Computed values

vdW-DF3-opt2 gives the (010) surface of HfZrCu3 (space group Cmcm) (12.6 Å film) a DOS within ~0.2 eV of E$_{F}$ of 0.600 states/eV per atom.
r²SCAN gives the (11-20) face of IrCo$_{4}$Ni$_{2}$ (space group #160) (3.8-Å-thick slab) an average nearest-neighbour interatomic distance of 2.316 Å, a film thickness measured between the outermost atomic centers of 2.494 Å and a closest atom–atom distance of 2.187 Å.
r²SCAN predicts that neutral antisite Zn on the Y sublattice ($\mathrm{Zn_{Y}}$) in YNi$_{2}$Zn$_{3}$ (space group #191) (36-site supercell) has an average outward displacement of the defect's nearest neighbors of -0.048 Å and a largest displacement of a host atom of 0.241 Å.
LDA gives In3GaAl4SbAs7 (space group Pm) (remark: doubtful: it includes the strain energy of another functional's geometry) a formation enthalpy of -0.28 eV/atom.
HSE06 predicts that HfZrTi$_{6}$Pd$_{8}$In$_{4}$Sb$_{4}$ (space group #5) has a formation enthalpy of -0.71 eV/atom.
HSEsol predicts that the (110) face of LiAuS$_{2}$ (space group #12) (12.6-Å-thick slab) has an electron affinity of 4.44 eV.
r²SCAN predicts that As substituting for N (next to 3 Ta and 2 Y) in YTa2N4 (space group Cmcm) (1 in 24) has a length of lattice vector a of 3.152 Å, a lattice constant b of 10.23 Å, a c of 10.47 Å, an average distance from the impurity site to the 5 nearest atoms of 2.514 Å and a change in cell volume per atom of 3.288 %.
PET-OMat-S (machine-learned potential) predicts that Y$_{3}$RuAu$_{2}$ (space group #123) has a formation enthalpy of -0.72 eV/atom.
MACE-MPA-0 (machine-learned potential) gives the (110) face of half-Heusler ThRhSb (9.4-Å-thick slab) an E$_{surf}$ of 1.08 J/m2.
HSE06 gives the (110) face of Ag$_{3}$Cu (space group #123) (6.0-Å-thick slab) (remark: doubtful) a DOS within ~0.2 eV of E$_{F}$ of 0.352 states/eV per atom.
r²SCAN gives a neutral H interstitial defect ($\mathrm{H_{i}}$) in BaPbF$_{6}$ (space group #166) (24-site supercell) a calculated largest energy gap near the Fermi level of 3.113 eV and a calculated HOMO-LUMO gap of 0.559 eV.
HISS gives the (101) surface of Sr5AgZn4 (space group P4/mmm) (11.2 Å film) a work function of 2.98 eV.